Computed values

tetragonal Sr4Au2BiAs [P4/mmm, no. 123] was studied in r²SCAN+rVV10, where its net moment equals 0.00 μB per atom.
Within r²SCAN+rVV10, trigonal Cs2PtC18H18Cl6 [P-3m1, no. 164] is found to have a net moment of 0.00 μB per atom.
rhombohedral CrSi12As6 [R-3, no. 148] was studied in r2SCAN meta-GGA, where its net moment equals 0.00 μB per atom.
Within r2SCAN meta-GGA, monoclinic GaSiPN4 [Cc, no. 9] is found to have a net moment of 0.00 μB per atom.
tetragonal Ca2BAsN4 [I-4, no. 82] was studied in r2SCAN meta-GGA, where its net moment equals 0.00 μB per atom.
Within r2SCAN meta-GGA, orthorhombic HgAs4 [P212121, no. 19] is found to have a net moment of 0.00 μB per atom.
Within HSE06 hybrid DFT, cubic Y4Si3 [I-43d, no. 220] is found to have a net moment of 0.00 μB per atom.
orthorhombic LiSi3As3 [Pbam, no. 55] was studied in r²SCAN+rVV10, where its net moment equals 0.00 μB per atom.
RuRh3In4 [Cmmm] was studied in r²SCAN+rVV10, where its net moment equals 0.00 μB per atom.
tetragonal AuGaTe2 [I-42d, no. 122] was studied in HSE06+D3, where its net moment equals 0.00 μB per atom.
Within r2SCAN meta-GGA, ScVAl2B8 [P6mm] is found to have a net moment of 0.00 μB per atom.
Within r²SCAN+rVV10, SiB3 [Imma] is found to have a net moment of 0.00 μB per atom.
Within HSE06 hybrid DFT, cubic Y2CS [Fd-3m, no. 227] is found to have a net moment of 0.00 μB per atom.
Within r²SCAN+rVV10, Sn2Ge3Te3SeS [R3m] is found to have a net moment of 0.00 μB per atom.
Within r2SCAN meta-GGA, rhombohedral Na3Sc2Se3 [R-3m, no. 166] is found to have a net moment of 0.00 μB per atom.
Within DFT-LDA, monoclinic Co3Se4 is found to have a net moment of 0.00 μB per atom.
hexagonal Nb2Te3 [P63/mmc, no. 194] was studied in rev-vdW-DF2, where its net moment equals 0.00 μB per atom.
tetragonal Mg5Tl2Ga [I4/mcm, no. 140] was studied in r2SCAN meta-GGA, where its net moment equals 0.00 μB per atom.
Within r²SCAN+D4, rhombohedral Zr2PTe2 [R-3m, no. 166] is found to have a net moment of 0.00 μB per atom.
Within HSE06 hybrid DFT, orthorhombic CuAsTe [Pnma, no. 62] is found to have a net moment of 0.00 μB per atom.
rhombohedral GdLuO3 [R3c, no. 161] was studied in r2SCAN meta-GGA, where its net moment equals 0.00 μB per atom.
Within r2SCAN meta-GGA, rhombohedral Be16BC7 [R3m, no. 160] is found to have a net moment of 0.00 μB per atom.
Within r2SCAN meta-GGA, K2AuAl3Te6 [C2/c] is found to have a net moment of 0.00 μB per atom.
Within r2SCAN meta-GGA, cubic LaOF [F-43m, no. 216] is found to have a net moment of 0.00 μB per atom.
Within HSE06+D3, CO2 [Pa-3] is found to have a net moment of 0.00 μB per atom.
Within r2SCAN meta-GGA, monoclinic MgSiSe3 [Cm, no. 8] is found to have a net moment of 0.00 μB per atom.
Within r2SCAN meta-GGA, Sm5TaMoO12 [C2] (remark: 4f moments left out) is found to have a net moment of 0.00 μB per atom.
Within HSE06 hybrid DFT, orthorhombic InAl3N4 [Pmn21, no. 31] is found to have a net moment of 0.00 μB per atom.
Within r²SCAN+rVV10, tetragonal CdZnO2 [I-42d, no. 122] is found to have a net moment of 0.00 μB per atom.
delafossite CuRhO2 was studied in DFT (PBEsol), where its net moment equals 0.00 μB per atom.
monoclinic RbKZrTe3 [C2/m, no. 12] was studied in r²SCAN+rVV10, where its net moment equals 0.00 μB per atom.
Within r2SCAN meta-GGA, cubic K2TaSbO6 [P23, no. 195] is found to have a net moment of 0.00 μB per atom.